* Hf2VS6 [R-3, no. 148], under biaxial strain of -3% in the (0001) plane: rev-vdW-DF2 lattice strain Δd/d0 of the (0001) planes 1.512 %